{"compound": "BaPb3O4", "space_group": "Cmmm", "method": "mBEEF", "formation energy [eV per atom]": -1.4}
{"compound": "CsRb2PO4", "space_group": "I-42m", "method": "DFT-PBEsol", "calculated band gap [eV]": 3.6}
{"compound": "CsLiTlBi", "space_group": "R3m", "method": "HSE12", "calculated smallest direct gap [eV]": 1.168, "hole mass (harmonic mean over directions) [m_e]": 0.347}
{"compound": "Ga3Al5N7P", "space_group": "P3m1", "method": "PET-OMAD-S (machine-learned potential)", "lowest optical phonon at the zone centre (negative if imaginary) [cm⁻¹]": 59.26}
{"compound": "IrB2", "space_group": "Pmmn", "system": "at 5 GPa", "method": "DFT-PBEsol", "volume [Å³ per atom]": 9}
{"compound": "MgIn2SnAs4", "space_group": "P1", "method": "PET-MAD-S 1.6 (machine-learned potential)", "formation energy [eV per atom]": -0.4}
{"compound": "Ga2AlAs3", "space_group": "Cmc21", "system": "Cmc21 order with 44% unlike pairs", "method": "DFT-HSE06", "calculated band gap [eV]": 1.7}
{"compound": "β-gallium sesquiselenide", "system": "+2% [001] uniaxial strain, lateral dimensions fixed", "measured": "unstrained Ga2Se3 (β, Cc): band gap = 1.96 eV (300 K, indirect, electroabsorption)", "method": "DFT-HSE06", "calculated band gap [eV]": 2.1}
{"compound": "Cs3Ag2I", "space_group": "P4/mmm", "method": "DFT-PBEsol", "calculated band gap [eV]": 0.2}
{"compound": "Pt2CoPdNi4Si4", "space_group": "Amm2", "system": "-0.5% biaxial strain in the (001) plane", "method": "DFT-PBEsol", "volume [Å³ per atom]": 12}
{"compound": "L12 Ni3Au", "method": "MACE-MPA-0 (machine-learned potential)", "shear modulus (Hill average) [GPa]": 75.77, "Young's modulus (Hill average) [GPa]": 198.4, "elastic constant C11 [GPa]": 234.2, "elastic constant C12 [GPa]": 142.8, "elastic constant C44 [GPa]": 106.3, "Poisson's ratio (Hill average)": 0.309}
{"compound": "AgSbH6", "space_group": "I4/mmm", "method": "SOGGA", "volume [Å³ per atom]": 13}